Computed values

| Compound | Case | Functional | Remark | ¹⁷O quadrupole coupling constant (C_Q) [MHz] |
|---|---|---|---|---|
| a-InGaZnO$_4$ cooled at a rate of 3 × 10¹² K/s | O atom (bonded to 1 In, 1 Ga and 1 Zn at 1.84 to 2.13 Å), defect-free, quenched sample 4 | HSE06 on r²SCAN geometries | such values missed their lab check; a learned potential made the glass; the sign means little, as η is near 1 | 4.54 |